compound & system & theory & remark & O 1s BE (vs. E$_{vac}$ of the adsorbate-free surface, one-point calibration to experiment) [eV] \\
\hline
hydroxylated hexagonal La2O3(0001), with 10.0 OH per nm² & surface O atom (bonded to H and 2 La, and to Al of the adsorbate; 0.2 Å above the adsorbate-free surface's top heavy atom) beside the adsorbed product of the step O-AlMeCl* + H2O → O-AlCl(OH)* + CH4 (earlier: AlMe2Cl monomer binds at O-H and loses Me as CH4), coverage 0.83 per nm² & r2SCAN ΔSCF on r2SCAN+rVV10 geometries & its lab check passed, but had no case like this; one of several forms of this termination; the surface is metastable, as it has a lower form; the product may have lower forms; a little less sure, as it converged slowly & 535.74 \\